Calculated properties

Formula; Space group; Case; Method; Remark; Result
Li₃N₅W₂; Cmc2₁; -; r2SCAN+rVV10; -; ΔHf -0.7 eV atom⁻¹
Zr2(OH)2C; R-3m; -; r2SCAN+D4; -; ΔHf -1.6 eV atom⁻¹
GePH4Cl3; R3m; -; HSE; -; "hole Fermi surface complexity factor (HSE06) 1.0; HSE06 hole effective mass along the lightest direction 0.27 mₑ; mh* in the heaviest direction (HSE06) 0.31 mₑ; minimum vertical separation between the two highest valence bands near the VBM (HSE06) 2.71 eV; assured hole Fermi surface complexity factor (HSE06) 1.0; assured DOS mass md* for holes from HSE06 0.29 mₑ"
BiCTi₂; R-3m; -; r²SCAN; the magnetic order is undecided; "largest local moment 0.10 μ_B; magnetic polarization J 0.05 T; modulus of the electron spin polarization P(EF) 14 %; min(E_non-FM) − EFM 1.5 meV per magnetic atom"
NiPt₃; R-3m; -; r²SCAN; -; volume 14 Å3/atom
BBe₄NO₄; R3m; -; HSEsol; -; volume 6 Å3/atom
Cu₃Ga; P6₃/mmc; -; r²SCAN; -; volume 12 Å3/atom
ScGa3N4; Cm; (010) surface; r²SCAN; -; E_surf 1.6 J m-2
O₈ReRuSi; C222₁; double counting: following, kelvin: 600; r2SCAN+DMFT at 600 K; -; spectral weight on magnetic ions normalised to the total at the poorer edge of the DMFT energy gap, assigned 0 if there is no gap or a broad band sets it 0.00 %
ordered Sr₀.₅Ca₂.₅CdO₄; Cmmm; -; r²SCAN; -; net spin moment 0.0 μB per atom
Ni₂RhSb₂Te₂; P-3m1; -; r²SCAN; -; "crystal density 8.00 g/cm³; energy above the convex hull of competing phases 28 meV/atom; cohesive energy 3.81 eV atom⁻¹; DOS at the Fermi level 0.32 per eV per atom"
Al₅C₄N₅Si₄; P3m1; gap: HSE06, wavelength: 589, thickness: 500; r2SCAN+rVV10 with independent particles and HSE06's gap; -; "difference in optical absorption threshold between polarizations 0.69 eV; linear absorption coefficient at a wavelength of 589 nm 0.00 per μm; theoretical maximum solar cell efficiency for a film 500 nm thick 0.9 %; IPA optical dielectric constant 5.10"
As₄₉Ir₃La₄Os₁₂; R-3; -; r²SCAN; -; ΔHf -0.5 eV atom⁻¹
ordered Cs₀.₅K₂.₅B₆O₁₀Br; Pm; -; PBE0; -; calculated VBM–CBM gap 7.0 eV
Eu₃GaO; I4/mcm; (310) slab; r²SCAN; -; E_surf 0.8 J m-2
CrB-type BNi; -; (010) slab; r²SCAN; -; adsorption energy of the undissociated CH₄ molecule with the r²SCAN meta-GGA -0.06 eV